PBEsol run on α-cristobalite SiO2(101) with 4.9 single silanols per nm², band of the rock of CH3 bonded to C (mixed with the O-C stretch of CH2 bonded to C and O; C-C stretch of CH3 bonded to C; the 2nd highest in wavenumber of 3 such; one mode per cell) at the reacting site after the step O-H* + Hf(OEt)4 → O-Hf(OEt)3* + EtOH, 1.6 nm² cell (remark: such values missed their lab check in r2SCAN+rVV10; the product may have lower forms) finished: harmonic wavenumber = 1085 cm-1